DFT results

[r2SCAN] lead titanium oxide (Pbcm, no. 57): bulk modulus = 37 GPa [experiment: PbTiO3 (P4mm): bulk modulus = 81.56 GPa]